Calculated properties

Zn₇MgO₈ (No. 119)
functional: GGA-PBEsol
calculated largest energy gap near the Fermi level: 0.857 eV
calculated HOMO-LUMO gap: 0.857 eV

Ti₅Se₈ (No. 12), Br substitutional on Se (Br_Se) (site 3 of 3), 1/16 substitution
functional: optB88-vdW
ΔE_sub: 0.0 eV

ScPt2Zn3 (P6/mmm), neutral Sc-on-Zn antisite, 36-atom cell, from the pure elements
functional: MACE-MPA-0 (machine-learned potential)
defect formation enthalpy ΔHf: -0.4 eV

Pt₃Ir(311) surface (No. 221), thickness t = 11.7 Å
functional: HSEsol
calculated band gap: 0.0 eV